{"formula": "orthorhombic NiSi", "sg": "Pnma", "case": "Ga-O pair (Ga on Si's site and O off-centre on a vacant Ni site), MnP-type lattice, 96-site simulation cell, pair at r = 4.47 Å, nominal site separation 3.75 Å, coordination shells share no host atoms, 3 Si around O", "xc": "DFT-r2SCAN", "shortest O-Si distance [Å]": 1.74, "displacement of O off the lattice site [Å]": 1.14}